First-principles data

* Ni₅Al (space group Cmmm, No. 65): DFT-r2SCAN (remark: doubtful) E_form -0.27 eV/atom